| Compound | Case | Functional | Remark | Minimum Ti-Si distance from the solute [Å] | Minimum Ti-W distance from the solute [Å] | Shortest Ti-Ti distance from the solute [Å] | Bader charge of the Ti solute [e] | μ_Hirshfeld(Ti solute) [Bohr magnetons] | Ti solute Voronoi volume [Å^3] |
|---|---|---|---|---|---|---|---|---|---|
| Ti substituting for Si at the coincidence interface of tetragonal WSi2(110) with Ti-terminated TiN(111) | optimal segregation site, A = 0.71 nm² per solute, coincidence lattice of 4:9 surface meshes, azimuthal rotation 0.2°, TiN strained by 1.2% and 0.4% | DFT (r2SCAN) | an idealized interface, with no sites tried inside the TiN | 2.59 | 2.64 | 2.82 | 1.08 | 0.00 | 14.8 |